- hexagonal MoP [P-6m2], free-standing 3.98 nm thick (0001) film, 25 atomic layers thick, Mo-terminated top and bottom, current in the [11-20] direction at 300 K: RPBE on rescaled r2SCAN geometries (remark: not checked against measurements) G_ball/W 30.1 G₀/nm, ballistic Landauer conductance per cross-sectional area G/A 0.584 ×10¹⁵ S/m², ballistic conductance per unit area relative to bulk 0.966, bulk-normalized conductivity (CRTA, same τ as bulk) 0.747
- cubic Nb [Im-3m], free-standing 0.94 nm thick (110) film, 4 ML, T = 300 K, I ∥ [001]: RPBE on rescaled r2SCAN geometries (remark: not checked against measurements) G_ball/W 19.8 G₀/nm, ballistic Landauer conductance per cross-sectional area G/A 1.62 ×10¹⁵ S/m², ballistic conductance per unit area relative to bulk 0.856, bulk-normalized conductivity (CRTA, same τ as bulk) 0.793
- cubic Mo3Si [Pm-3n], free-standing 0.78 nm thick (110) film, 9 atomic layers thick, Si-terminated top and bottom, current in the [001] direction at 300 K: RPBE on rescaled r2SCAN geometries (remark: not checked against measurements) ballistic conductance per unit width at E − E_F = -0.2 eV 4.06 G₀/nm, ballistic conductance per unit width at E − E_F = -0.1 eV 5.03 G₀/nm, ballistic conductance per unit width at E − E_F = +0.1 eV 5.43 G₀/nm, ballistic conductance per unit width at E − E_F = +0.2 eV 6.21 G₀/nm
- cubic CoSi2 [Fm-3m], free-standing 0.61 nm thick (111) film, 6 atomic planes, Si termination top and bottom, bulk-truncated d_12(Si–Co) = 0.77 Å, 300 K, I ∥ [1-21]: PBEsol on rescaled r2SCAN geometries (remark: not checked against measurements) G_ball/W 8.16 G₀/nm, ballistic Landauer conductance per cross-sectional area G/A 1.03 ×10¹⁵ S/m², ballistic conductance per unit area relative to bulk 1.26, bulk-normalized conductivity (CRTA, same τ as bulk) 1.06
- cubic Rh [Fm-3m], free-standing 0.66 nm thick (111) film, 3 layers of atoms, upper face decorated with ordered nitrogen adatoms (8 nm⁻²), J ∥ [1-21], T = 300 K: DFT (r2SCAN) (remark: not checked against measurements; magnetic here, unlike the bulk, perhaps spuriously; functionals differ widely on its moments; the adsorbed layer is unstable against desorbing as molecules) G_ball/W 11.6 G₀/nm, ballistic Landauer conductance per cross-sectional area G/A 1.37 ×10¹⁵ S/m², ballistic conductance per unit area relative to bulk 0.593, bulk-normalized conductivity (CRTA, same τ as bulk) 0.376, ratio of majority-spin to total ballistic conductance 48 %, ballistic conductance ratio G/G_clean (same crystallographic direction) 0.678
- tetragonal MoSi2 [I4/mmm], free-standing 0.39 nm thick (001) film, 3 atomic planes, Si termination top and bottom, bulk-truncated d_12(Si–Mo) = 1.29 Å, 300 K, I ∥ [110]: RPBE on rescaled r2SCAN geometries (remark: not checked against measurements; the relaxation wasn't fully converged; functionals differ widely on its moments) G_ball/W 7.46 G₀/nm, ballistic Landauer conductance per cross-sectional area G/A 1.47 ×10¹⁵ S/m², ballistic conductance per unit area relative to bulk 12.7, bulk-normalized conductivity (CRTA, same τ as bulk) 11.9, ratio of majority-spin to total ballistic conductance 51 %
- cubic RhAl [Pm-3m], free-standing 1.05 nm thick (110) film, 5 layers of atoms, upper face decorated with ordered hydrogen adatoms (8 nm⁻²), J ∥ [1-10], T = 300 K: RPBE on rescaled r2SCAN geometries (remark: not checked against measurements) ballistic conductance per unit width at E − E_F = -0.2 eV 6.01 G₀/nm, ballistic conductance per unit width at E − E_F = -0.1 eV 5.84 G₀/nm, ballistic conductance per unit width at E − E_F = +0.1 eV 4.97 G₀/nm, ballistic conductance per unit width at E − E_F = +0.2 eV 5.30 G₀/nm
- cubic RuAl [Pm-3m], free-standing 1.05 nm thick (110) film, 5 layers of atoms, upper face decorated with ordered nitrogen adatoms (7.9 nm⁻²), J ∥ [001], T = 300 K: RPBE on rescaled r2SCAN geometries (remark: not checked against measurements; functionals differ widely on its moments) G_ball/W 12.1 G₀/nm, ballistic Landauer conductance per cross-sectional area G/A 0.875 ×10¹⁵ S/m², ballistic conductance per unit area relative to bulk 0.705, bulk-normalized conductivity (CRTA, same τ as bulk) 0.413, ballistic conductance ratio G/G_clean (same crystallographic direction) 0.782
- cubic Ir [Fm-3m], free-standing 1.16 nm thick (100) film, 6 layers of atoms, upper face decorated with ordered oxygen adatoms (6.7 nm⁻²), J ∥ [001], T = 300 K: PBEsol on rescaled r2SCAN geometries (remark: not checked against measurements) G_ball/W 20.1 G₀/nm, ballistic Landauer conductance per cross-sectional area G/A 1.35 ×10¹⁵ S/m², ballistic conductance per unit area relative to bulk 0.657, bulk-normalized conductivity (CRTA, same τ as bulk) 0.381, ballistic conductance ratio G/G_clean (same crystallographic direction) 0.765
- cubic Ag [Fm-3m], free-standing 1.23 nm thick (100) film, 6 ML, T = 300 K, I ∥ [001]: DFT (r2SCAN) (remark: not checked against measurements) ballistic conductance per unit width at E − E_F = -0.2 eV 12.7 G₀/nm, ballistic conductance per unit width at E − E_F = -0.1 eV 12.6 G₀/nm, ballistic conductance per unit width at E − E_F = +0.1 eV 12.7 G₀/nm, ballistic conductance per unit width at E − E_F = +0.2 eV 13.3 G₀/nm
- cubic CoSi [P213], free-standing 1.1 nm thick (100) film, thickness: 20 atomic layers, termination on both faces: Co/Si cut 1.32 Å above the next Co/Si layer, temperature: 300 K, current direction: less conductive in-plane <100>: RPBE on rescaled r2SCAN geometries (remark: not checked against measurements; functionals differ widely on its moments) ballistic conductance per unit width at E − E_F = -0.2 eV 4.60 G₀/nm, ballistic conductance per unit width at E − E_F = -0.1 eV 4.30 G₀/nm, ballistic conductance per unit width at E − E_F = +0.1 eV 3.01 G₀/nm, ballistic conductance per unit width at E − E_F = +0.2 eV 3.39 G₀/nm
- tetragonal TiAl [P4/mmm], free-standing 0.23 nm thick (111) film, 1 atomic layer thick, transport along [11-2] at 300 K, indices refer to the four-atom unit cell: DFT (r2SCAN) (remark: not checked against measurements; magnetic here, unlike the bulk, perhaps spuriously) G_ball/W 1.78 G₀/nm, ballistic Landauer conductance per cross-sectional area G/A 0.597 ×10¹⁵ S/m², ballistic conductance per unit area relative to bulk 0.751, bulk-normalized conductivity (CRTA, same τ as bulk) 0.777, ratio of majority-spin to total ballistic conductance 73 %